Task: estimate the DFT-HSE06 result for Ca3Sn2PbTe6 (C2/m).
Answer: formation energy -1.09 eV per atom

Q: What does DFT-r2SCAN give for tetragonal RhPt2Zn (P4/mmm, no. 123)?
A: The formation energy is -0.31 eV per atom.

Task: estimate the PET-MAD-S 1.6 (machine-learned potential) result for MgSnF6 (P312).
Answer: formation energy -3.17 eV per atom

Task: estimate the DFT-PBEsol result for orthorhombic MoPd3 (Pmmn, no. 59).
Answer: formation energy -0.10 eV per atom

Q: What does DFT-r2SCAN give for monoclinic Hf5ZrGa3N3 (Cm, no. 8)?
A: The formation energy is -1.20 eV per atom.

Task: estimate the DFT-PBEsol result for rhombohedral CaAl2B2O7 (R32, no. 155).
Answer: formation energy -2.91 eV per atom

Task: estimate the DFT-r2SCAN result for tetragonal Ta2ZrC2Si (I4mm, no. 107).
Answer: formation energy -0.43 eV per atom

Task: estimate the PET-OMAD-S (machine-learned potential) result for orthorhombic BaCaAuAg (Amm2, no. 38).
Answer: formation energy -0.45 eV per atom

Task: estimate the vdW-DF3-opt1 result for ScAgGa (P-6m2).
Answer: formation energy -0.48 eV per atom

Task: estimate the AM05 result for orthorhombic ordered Ga1.5Al1.5P2Bi (Pmm2, no. 25) (remark: doubtful: it includes the strain energy of another functional's geometry).
Answer: formation energy -0.21 eV per atom

Task: estimate the DFT-r2SCAN result for hexagonal CsIrSe2 (P6_3/mmc, no. 194).
Answer: formation energy -0.73 eV per atom

Q: What does r2SCAN+D3(BJ) give for tetragonal SrAgF4 (I4/mcm, no. 140) (remark: doubtful: it includes the strain energy of another functional's geometry)?
A: The formation energy is -2.76 eV per atom.

Q: What does DFT-PBEsol give for rhombohedral HfCuNi3Zn (R3m, no. 160)?
A: The formation energy is -0.36 eV per atom.

Task: estimate the OFR2 result for Co2Si3 (P-3m1).
Answer: formation energy -0.45 eV per atom

Task: estimate the r2SCAN-L result for Mn3Ge (P63/mmc).
Answer: formation energy -0.07 eV per atom

Task: estimate the DFT-r2SCAN result for Mg2Sb2Se3SI2 (Cm).
Answer: formation energy -0.88 eV per atom

Q: What does DFT-HSE06 give for SrZn2SiAs (I4mm)?
A: The formation energy is -0.40 eV per atom.

Task: estimate the DFT-PBEsol result for tetragonal Zr4NiSn (I422, no. 97).
Answer: formation energy -0.34 eV per atom

Q: What does AM05 give for Co2PtNi (I4/mmm) (remark: doubtful: it includes the strain energy of another functional's geometry)?
A: The formation energy is -0.04 eV per atom.

Q: What does r2SCAN+rVV10 give for SnSi2CGe2 (Imm2) (remark: doubtful: it includes the strain energy of another functional's geometry)?
A: The formation energy is 0.36 eV per atom.

Q: What does DFT (LDA) give for KNa3Se2 (P-4m2) (remark: doubtful: it includes the strain energy of another functional's geometry)?
A: The formation energy is -1.05 eV per atom.

Task: estimate the DFT-PBEsol result for trigonal SnTaGe2 (P3m1, no. 156).
Answer: formation energy 0.29 eV per atom

Task: estimate the PET-MAD-S 1.6 (machine-learned potential) result for MgBeC4 (Cmmm).
Answer: formation energy 0.49 eV per atom

Q: What does SCAN give for rhombohedral BaHfP2 (R-3m, no. 166) (remark: doubtful: it includes the strain energy of another functional's geometry)?
A: The formation energy is -1.27 eV per atom.